With DFT-r2SCAN, we obtain for AgAlMg (001) in Cmcm, no. 63 a surface energy of 1.04 J/m².
Calculations on the (10-11) surface of Pt4ZnSi3 in R3 with DFT-PBEsol yield a surface energy of 0.82 J/m².